Calculated properties

alpha-cristobalite SiO2 (101) surface carrying 4.9 × 10¹⁴ single silanols/cm², band of the bend of CH bonded to two C (mixed with the C-C stretch of CH bonded to two C; the highest in wavenumber of 8 such; one mode per cell) at the reacting site after the step O-H* + SiPh(OMe)3 → O-SiPh(OMe)2* + MeOH, 1.6 nm² cell by rev-vdW-DF2 (remark: not checked against measurements; the product may have lower forms) -> infrared intensity per cell for polarization perpendicular to the surface 6.4 km/mol
(2×2)-O/Ru(0001), 0.25 ML in hcp hollow sites, band of the C-H stretch of CH3 bonded to Al and Ru (the lower in wavenumber of 2 such; one mode per cell) at the reacting site after the step AlMe3 → AlMe2* + Me*, 1.0 nm² cell by GGA-PBEsol (remark: not checked against measurements; the product may have lower forms) -> infrared intensity per cell for polarization perpendicular to the surface 3.1 km/mol
bare Cu(111) surface, band of the bend of CH bonded to two C (the 5th highest in wavenumber of 8 such; 2 modes per cell) at the reacting site after the step aniline → NHPh* + H* (aniline dissociates at a bond to H), 0.9 nm² cell by rev-vdW-DF2 (remark: not checked against measurements; the product may have lower forms) -> infrared intensity per cell for polarization perpendicular to the surface 0.1 km/mol
otherwise H-saturated Si(110) surface, band of the antisymmetric deformation of CH3 bonded to Si (2 modes per cell) at the reacting site after the step SiH3CH3(g) → SiH2CH3* + H* (at two bonded surface atoms (bare Ge and bare Ge)), 1.3 nm² cell by GGA-PBEsol (remark: not checked against measurements; the product may have lower forms) -> infrared intensity per cell for polarization perpendicular to the surface 1.3 km/mol